GGA-PBE gives a Hf substitutional on In in ordered In$_{0.5}$Al$_{0.5}$Sb [Pmm2] (1 in every 8 substituted) (remark: doubtful) an energy of substitution of -0.27 eV.